Calculations on Nb4Ir4Ga2BiSb (I-4) with DFT-r2SCAN (remark: doubtful) yield an effective mass of electrons of 0.27 m_0. With TASK, we obtain for MgAlGaS2Se2 (P1) an effective mass of electrons of 0.68 m_0. Calculations on ordered Zn0.6Cd0.2Hg0.2Se0.2Te0.8 (Pm) with DFT-r2SCAN yield an effective mass of electrons of 0.07 m_0. Calculations on Pb7S5Se2 (P-1) with HISS (remark: doubtful) yield an effective mass of electrons of 0.17 m_0. Calculations on CsKC2N10O4 (P1) with DFT-r2SCAN (remark: doubtful) yield an effective mass of electrons of 7.07 m_0. With DFT-r2SCAN, we obtain for ordered Cs0.5K0.5S (P-62m) an effective mass of electrons of 0.55 m_0. With DFT-PBEsol, we obtain for Cd2HgC3N6 (C2/m) an effective mass of electrons of 0.79 m_0. Calculations on AsSCl (P3m1) with TASK yield an effective mass of electrons of 0.68 m_0.